Simulation summary

ThCa2S4 (Cmmm), -4.5% strain applied along the [001] axis / HSE06 hybrid DFT / theoretical smallest direct gap: 3.440 eV